Simulation summary

[r2SCAN molecular dynamics] TiN(100) slab, bare before N was replaced by 2 O at 1.4 per nm², recoil ejection of TiO from the surface, one trajectory at a recoil energy of 12.45 eV, collective outward-normal kick to TiO including bridging ligands, 4 Ti-N and 4 O-Ti surface bonds, Ti 2.24 Å below the highest atom, 0.71 nm² cell, 0 K: maximum pull-back force F_max(TiO) = 5.86 eV/Å, vertical displacement of TiO at maximum force = 1.37 Å, polar emission angle of TiO on clearing the surface = 11 degrees, surface-parallel component of the TiO translational energy at escape = 0.01 eV, E_kin (rot. + vib.) of the outgoing TiO as it escapes the surface = 0.31 eV, total kinetic energy of the slab atoms at the moment the TiO comes clear = 1.43 eV